Relaxed structures from a DFT study of a neutral S atom on C's site in H-covered diamond(001)-2×1

They can include metastable forms and reference structures, such as a clean host or a free molecule. Learned potentials proposed many of the starting structures, and made any amorphous part.

A slab (C223H31S, net moment 1 μB), relaxed in r2SCAN+rVV10 with the first 48 atoms held:
255
Lattice="10.0618 0 0 0 10.0618 0 0 0 25" pbc="T T F"
H 1.184 0 6
H 3.847 0 6
H 6.215 0 6
H 8.878 0 6
H 1.184 2.515 6
H 3.847 2.515 6
H 6.215 2.515 6
H 8.878 2.515 6
H 1.184 5.031 6
H 3.847 5.031 6
H 6.215 5.031 6
H 8.878 5.031 6
H 1.184 7.546 6
H 3.847 7.546 6
H 6.215 7.546 6
H 8.878 7.546 6
C 0.8 0 7.01
C 4.231 0 7.01
C 5.831 0 7.01
C 9.262 0 7.01
C 0.8 2.515 7.01
C 4.231 2.515 7.01
C 5.831 2.515 7.01
C 9.262 2.515 7.01
C 0.8 5.031 7.01
C 4.231 5.031 7.01
C 5.831 5.031 7.01
C 9.262 5.031 7.01
C 0.8 7.546 7.01
C 4.231 7.546 7.01
C 5.831 7.546 7.01
C 9.262 7.546 7.01
C 1.258 1.258 7.785
C 3.773 1.258 7.785
C 6.289 1.258 7.785
C 8.804 1.258 7.785
C 1.258 3.773 7.785
C 3.773 3.773 7.785
C 6.289 3.773 7.785
C 8.804 3.773 7.785
C 1.258 6.289 7.785
C 3.773 6.289 7.785
C 6.289 6.289 7.785
C 8.804 6.289 7.785
C 1.258 8.804 7.785
C 3.773 8.804 7.785
C 6.289 8.804 7.785
C 8.804 8.804 7.785
C 2.516 1.258 8.623
C 7.546 1.258 8.623
C 2.516 3.773 8.623
C 7.546 3.773 8.623
C 2.516 6.289 8.624
C 7.546 6.289 8.624
C 2.516 8.804 8.624
C 7.546 8.804 8.624
C 0 1.258 8.781
C 5.031 1.258 8.781
C 0 3.773 8.781
C 5.031 3.773 8.781
C 0 6.289 8.782
C 5.031 6.289 8.782
C 0 8.804 8.782
C 5.031 8.804 8.782
C 2.516 0 9.546
C 7.546 0.001 9.546
C 2.516 2.516 9.546
C 7.546 2.516 9.546
C 2.516 5.031 9.546
C 7.546 5.03 9.546
C 2.516 7.546 9.546
C 7.546 7.546 9.546
C 0 0 9.633
C 5.031 0 9.633
C 0 2.516 9.633
C 5.031 2.516 9.633
C 0 5.03 9.633
C 5.031 5.031 9.633
C 0 7.546 9.633
C 5.031 7.546 9.633
C 1.27 0.001 10.481
C 3.762 0.001 10.481
C 6.3 0.001 10.481
C 8.792 0.001 10.48
C 1.269 2.516 10.481
C 3.762 2.516 10.481
C 6.3 2.516 10.481
C 8.792 2.516 10.481
C 1.269 5.03 10.481
C 3.762 5.03 10.481
C 6.3 5.03 10.481
C 8.792 5.03 10.48
C 1.27 7.546 10.481
C 3.762 7.546 10.481
C 6.3 7.546 10.481
C 8.792 7.546 10.481
C 1.271 1.259 11.37
C 3.761 1.259 11.371
C 6.301 1.259 11.371
C 8.791 1.259 11.37
C 1.271 3.773 11.37
C 3.761 3.773 11.371
C 6.301 3.773 11.371
C 8.791 3.773 11.37
C 1.271 6.288 11.369
C 3.761 6.288 11.37
C 6.301 6.287 11.37
C 8.791 6.287 11.369
C 1.271 8.805 11.369
C 3.761 8.805 11.369
C 6.301 8.805 11.369
C 8.791 8.805 11.369
C 0 1.259 12.257
C 2.516 1.259 12.263
C 5.031 1.259 12.259
C 7.546 1.259 12.263
C 0 3.773 12.257
C 2.516 3.773 12.263
C 5.031 3.772 12.259
C 7.546 3.772 12.263
C 0 6.288 12.256
C 2.516 6.288 12.261
C 5.031 6.287 12.258
C 7.546 6.287 12.262
C -0.001 8.805 12.255
C 2.517 8.805 12.261
C 5.031 8.805 12.257
C 7.546 8.805 12.261
C 2.517 0.002 13.146
C 7.546 0.002 13.146
C 2.517 2.516 13.149
C 7.545 2.516 13.149
C 2.516 5.029 13.147
C 7.545 5.028 13.148
C 2.516 7.546 13.142
C 5.032 7.546 13.149
C 7.547 7.545 13.143
C 10.06 7.548 13.147
C 0 0.001 13.15
C 5.032 0.002 13.153
C 0 2.516 13.153
C 5.031 2.516 13.156
C 0 5.029 13.151
C 5.03 5.029 13.155
C 1.273 0.002 14.037
C 3.761 0.002 14.04
C 6.303 0.002 14.04
C 8.791 0 14.037
C 1.273 2.517 14.041
C 3.759 2.516 14.045
C 6.301 2.516 14.045
C 8.79 2.515 14.039
C 1.272 5.031 14.038
C 3.759 5.029 14.042
C 6.301 5.027 14.043
C 8.789 5.03 14.039
C 1.268 7.549 14.03
C 3.76 7.545 14.034
C 6.305 7.544 14.034
C 8.79 7.546 14.035
C 1.273 1.26 14.93
C 3.762 1.262 14.937
C 6.302 1.262 14.936
C 8.792 1.256 14.927
C 1.273 3.773 14.932
C 3.758 3.771 14.94
C 6.297 3.77 14.941
C 8.79 3.772 14.929
C 1.266 6.295 14.917
C 3.76 6.287 14.925
C 6.303 6.286 14.926
C 8.79 6.288 14.925
C 1.27 8.805 14.921
C 3.761 8.803 14.921
C 6.306 8.802 14.92
C 8.791 8.803 14.924
C 0.002 1.258 15.766
C 5.031 1.26 15.783
C 0 3.773 15.766
C 5.022 3.77 15.791
C 5.037 6.285 15.764
C 10.06 6.291 15.761
C 0.001 8.804 15.762
C 5.038 8.799 15.751
C 2.519 1.256 15.879
C 7.551 1.253 15.872
C 2.519 3.777 15.883
C 7.545 3.771 15.877
C 2.502 6.301 15.854
C 7.547 6.288 15.871
C 2.511 8.805 15.862
C 7.549 8.8 15.868
C 0.003 -0.001 16.615
C 0.002 2.515 16.617
C 5.016 5.016 16.643
C 10.061 5.034 16.614
C 0 7.547 16.613
C 5.034 7.546 16.604
C 5.039 10.047 16.604
C 5.029 2.53 16.67
C 2.513 2.517 16.822
C 7.556 2.505 16.798
C 7.547 5.034 16.798
C 2.506 5.053 16.786
C 7.547 7.543 16.797
C 2.512 7.554 16.786
C 2.517 10.053 16.792
C 7.551 10.054 16.795
C 3.821 5.15 17.538
C 1.167 2.516 17.612
C 6.224 2.498 17.629
C 8.899 2.513 17.609
C 1.166 5.038 17.602
C 6.2 5.029 17.623
C 8.894 5.033 17.608
C 1.168 7.548 17.603
C 6.198 7.54 17.602
C 8.894 7.546 17.605
C 3.863 7.562 17.588
C 3.87 10.024 17.583
C 6.207 10.044 17.599
C 1.171 10.06 17.607
C 8.897 10.059 17.606
C 3.85 2.434 17.657
C 4.218 1.168 18.407
C 5.849 1.221 18.422
C 0.814 1.256 18.42
C 9.253 1.255 18.419
C 0.817 3.778 18.415
C 9.258 3.775 18.417
C 0.812 6.291 18.415
C 4.194 6.32 18.389
C 5.826 6.292 18.418
C 9.251 6.291 18.417
C 0.813 8.803 18.416
C 4.219 8.793 18.399
C 5.843 8.792 18.41
C 9.251 8.803 18.416
C 6.035 3.763 18.475
S 4.274 3.617 19.053
H 3.795 1.137 19.412
H 6.26 1.209 19.435
H 1.244 1.256 19.426
H 8.822 1.253 19.425
H 1.25 3.784 19.42
H 6.649 3.774 19.378
H 8.842 3.775 19.429
H 1.245 6.289 19.419
H 3.752 6.312 19.393
H 6.234 6.305 19.434
H 8.821 6.293 19.424
H 1.243 8.8 19.422
H 3.78 8.797 19.402
H 6.268 8.792 19.419
H 8.821 8.803 19.423
